| Crystal | System | Functional | Remark | Result |
|---|---|---|---|---|
| amorphous InGaZnO4 with 6.9 OH per nm² | band of the Ga-O stretch of O bonded to Ga and Si (the higher in wavenumber of 2 such; one mode per cell) at the reacting site after the step O-H* + O-Si(SiCl3)Cl2* → (O)2Si(SiCl3)Cl* + HCl (earlier: Si2Cl6 binds at O-H and loses Cl as HCl; SiCl3 = trichlorosilyl), 1.2 nm² cell | rev-vdW-DF2 | not checked against measurements; one small patch, and a learned potential made the glass; the product may have lower forms | per-cell infrared absorption intensity for light polarized normal to the surface 57 km/mol |
| a-Si3N4 with NH2 and NH surface densities of 4.3 and 4.3 nm⁻² | band of the antisymmetric N-H stretch of NH2 bonded to Si (the lower in wavenumber of 2 such; one mode per cell) at the reacting site before the step N-H* + SiMe3(NMe2) → N-SiMe3* + HNMe2, cell area 1.2 nm² | PBEsol | not checked against measurements; one small patch, and a learned potential made the glass; rough, from few k-points | infrared band strength per cell, summed over the two in-plane axes 12 km/mol |
| α-cristobalite SiO2(101) slab bearing 4.9 single silanols (≡Si-OH) per square nanometer of surface | band of the bend of OH bonded to Si (mixed with the Si-O stretch of OH bonded to Si; one mode per cell) at the reacting site before the step La-O-H* + Hf(NMe2)4 → La-O-Hf(NMe2)3* + HNMe2 (earlier: LaCp3 binds at O-H and loses Cp as CpH, then H2O replaces the grafted group's Cp with OH, releasing CpH (twice)), cell area 1.6 nm² | rev-vdW-DF2 | not checked against measurements; other bonds also changed, which the equation doesn't show | per-cell infrared absorption intensity for light polarized normal to the surface 59 km/mol |
| uncovered (110) face of molybdenum | band of the Mo-F stretch of F bonded to Mo and W (mixed with the W-F stretch of F bonded to Mo and W; 2 modes per cell) at the reacting site after the step WF4* → WF3* + F* (earlier: WF6 dissociates at its bond to F, then the fragment gives F to the face), cell area 1.1 nm² | PBEsol | not checked against measurements; the product may have lower forms | per-cell infrared absorption intensity for light polarized normal to the surface 4.4 km/mol |
| hydroxylated monoclinic HfO2(-111), with 2.3 terminal OH and 2.3 bridging OH per nm² | band of the O-H stretch of OH bonded to Hf (one mode per cell) at the reacting site before the step O-H* + Ru(EtCp)(dmpd) → O-Ru(EtCp)* + Hdmpd (dmpd = 2,4-dimethylpentadienyl), 1.3 nm² cell | r²SCAN+rVV10 | not checked against measurements | per-cell infrared absorption intensity for light polarized normal to the surface 13 km/mol |
| hydrogen-terminated germanium (100)-(2×1) with one hydrogen atom at each end of every dimer | band of the umbrella of CH3 bonded to N (one mode per cell) at the reacting site after the step Ge-H* + Hf(NEtMe)4 → Ge-NEtMe* + HfH(NEtMe)3, cell area 1.3 nm² | r²SCAN+rVV10 | not checked against measurements; the product may have lower forms | per-cell infrared absorption intensity for light polarized normal to the surface 1.2 km/mol |
| uncovered (0001) face of ruthenium | band of the C-O stretch of O bonded to C and Ru (the higher in wavenumber of 2 such; one mode per cell) at the reacting site before the step W(CO)5* → W(CO)4* + CO* (earlier: W(CO)6 dissociates at its bond to CO), cell area 1.0 nm² | r²SCAN+rVV10 | not checked against measurements | per-cell infrared absorption intensity for light polarized normal to the surface 1.6 km/mol |
| OH-functionalized Si(111) surface with one group bonded to each top-layer Si | band of the O-H stretch of weakly hydrogen-bonded OH bonded to Si (one mode per cell) at the reacting site after the step O-H* + HfCl4 → O-HfCl3* + HCl, cell area 1.2 nm² | rev-vdW-DF2 | not checked against measurements; an idealized termination; the product may have lower forms | per-cell infrared absorption intensity for light polarized normal to the surface 130 km/mol |
| hydroxylated α-Al2O3(0001) (15.3 bridging OH/nm²) | band of the Mo-O stretch of O bonded to Al and Mo (one mode per cell) at the reacting site after the step O-MoCl4* + H2O → O-MoCl3(OH)* + HCl (earlier: MoCl5 binds at O-H and loses Cl as HCl), cell area 1.4 nm² | rev-vdW-DF2 | not checked against measurements; the product may have lower forms | per-cell infrared absorption intensity for light polarized normal to the surface 83 km/mol |
| otherwise H-covered Si0.75Ge0.25(001)-2×1 | band of the antisymmetric deformation of SiH3 bonded to Si (4 modes per cell) at the reacting site after the step Si2H6(g) → SiH3* + SiH3* (at the two atoms of one dimer (bare Si and bare Si)), 2.4 nm² cell | rev-vdW-DF2 | not checked against measurements; the product may have lower forms | per-cell infrared absorption intensity for light polarized normal to the surface 5.1 km/mol |
| uncovered (110) face of tungsten | band of the C-O stretch of O bonded to C and two W (the lower in wavenumber of 2 such; one mode per cell) at the reacting site after the step Mo(CO)6 → Mo(CO)5* + CO*, cell area 1.1 nm² | r²SCAN+rVV10 | not checked against measurements; the product may have lower forms | per-cell infrared absorption intensity for light polarized normal to the surface 0.8 km/mol |
| GaAs(110) with 1 ML OH atop surface Ga and 1 ML H atop surface As (one per site) | band of the rock of CH3 bonded to Si (the highest in wavenumber of 3 such; 3 modes per cell) at the reacting site after the step O-H* + SiMe3(NMe2) → O-SiMe3* + HNMe2, cell area 1.4 nm² | PBEsol | not checked against measurements; the product may have lower forms | per-cell infrared absorption intensity for light polarized normal to the surface 9.1 km/mol |
| 4H-SiC(0001), with one H on each top Si atom | band of the torsion of CH3 bonded to N (mixed with the skeletal bend at Hf bonded to three N and Si; rock of CH3 bonded to N; 4 modes per cell) at the reacting site after the step Si-H* + Hf(NMe2)4 → Si-Hf(NMe2)3* + HNMe2, 1.0 nm² cell | r²SCAN+rVV10 | not checked against measurements; the product may have lower forms | per-cell infrared absorption intensity for light polarized normal to the surface 22 km/mol |